[r2SCAN+rVV10] La2Co in C2/m (remark: elastically unstable): mass density = 6.72 g/cc
[DFT (r2SCAN)] Ca₈MgAg₂ in #71 (remark: elastically unstable): mass density = 2.37 g/cc
[r2SCAN+rVV10] ordered Hg₀.₅Cd₀.₅S in #11 (remark: elastically unstable): mass density = 6.46 g/cc
[r2SCAN+U] SrMnO3 in C2221: mass density = 5.42 g/cc
[r2SCAN+rVV10] C₄H₄Mo₂N₂O₆ in #61: mass density = 3.11 g/cc
[DFT (r2SCAN)] La2Pt3AuZn4 in P-4m2: mass density = 11.2 g/cc
[DFT (r2SCAN)] LaPt₂SbAs in #129: mass density = 11.3 g/cc
[r2SCAN+rVV10] K₂TaCl₆ in #225: mass density = 3.33 g/cc; vs observed: K2TaCl6 (phase not stated): density = 3.017 g/cm³